## Ge3C (R-3m, rhombohedral)
TM results
density of states N(E) averaged over approximately E_F ± 0.2 eV: 0.085 states/eV per atom

## Fe3Al (Fm-3m), +2% biaxial strain in the (001) plane, other dimensions held
TASK results
density of states N(E) averaged over approximately E_F ± 0.2 eV: 0.791 states/eV per atom
average Fermi velocity: 3.404 10⁵ m/s
spin polarisation of the electronic states near the Fermi level: -65.37 %
maximum site-projected spin moment: 2.820 μB
lab value: unstrained Fe3Al (ordered bcc, Fm-3m): ordered moment 2.14 μB (for Fe, Fe site with eight Fe neighbours)

## SiGe (R3), at 7.5 GPa
BLYP results
density of states N(E) averaged over approximately E_F ± 0.2 eV: 0.130 states/eV per atom

## Pt2B (Fm-3m, cubic)
HISS results
density of states N(E) averaged over approximately E_F ± 0.2 eV: 0.199 states/eV per atom
average Fermi velocity: 13.69 10⁵ m/s

## Sc2GeTe (R-3m, rhombohedral)
HSE06 hybrid DFT results
density of states N(E) averaged over approximately E_F ± 0.2 eV: 0.105 states/eV per atom

## Sn3Si7 (I-4m2, tetragonal), -1.5% biaxial strain in the (001) plane, other dimensions held
r2SCAN+rVV10 results
density of states N(E) averaged over approximately E_F ± 0.2 eV: 0.121 states/eV per atom
strain energy per atom: 6.299 meV per atom
⟨σ_∥⟩ (tension positive): -2.856 GPa

## LiInTe2 (R-3m), on the lattice of LiLuTe2
LDA (VWN) results
density of states N(E) averaged over approximately E_F ± 0.2 eV: 0.335 states/eV per atom
average Fermi velocity: 3.200 10⁵ m/s

## TiP-type ZrAs (P63/mmc), at 10 GPa
HSE06 hybrid DFT results
density of states N(E) averaged over approximately E_F ± 0.2 eV: 0.218 states/eV per atom

## LaNi5Al2 (I4/mmm, tetragonal)
PBEsol+SOC results
density of states N(E) averaged over approximately E_F ± 0.2 eV: 0.427 states/eV per atom

## HfTaNbIr (F-43m, cubic)
r2SCAN+SOC results
density of states N(E) averaged over approximately E_F ± 0.2 eV: 0.806 states/eV per atom
average Fermi velocity: 3.403 10⁵ m/s

## Y4ZnSi3 (P4/mmm, tetragonal), on the lattice of Y4ZnGa3
rev-vdW-DF2 results
density of states N(E) averaged over approximately E_F ± 0.2 eV: 0.796 states/eV per atom

## ZrIrCu (Cmcm, orthorhombic)
r2SCAN meta-GGA results
density of states N(E) averaged over approximately E_F ± 0.2 eV: 0.555 states/eV per atom